We ran PET-OMat-S (machine-learned potential) on FeCu4Ni4 [No. 139] and found that its G_Hill is 70.09 GPa, its isotropic Young's modulus in the Voigt–Reuss–Hill (VRH) scheme is 185.2 GPa, its elastic stiffness c11 is 291.1 GPa, its elastic stiffness c12 is 84.03 GPa, its elastic stiffness c13 is 145.1 GPa and its elastic stiffness c33 is 224.6 GPa.
When Ag2Se3 [No. 43] is calculated with MACE-MPA-0 (machine-learned potential), the G_Hill is 7.53 GPa, the isotropic Young's modulus in the Voigt–Reuss–Hill (VRH) scheme is 20.69 GPa, the Poisson's ratio (Voigt–Reuss–Hill average) is 0.374, the longitudinal wave speed c_L in a polycrystal is 2.558 km s⁻¹, the speed of sound (shear waves, polycrystal) is 1.147 km s⁻¹ and the Debye temperature (elastic) is 129.6 K.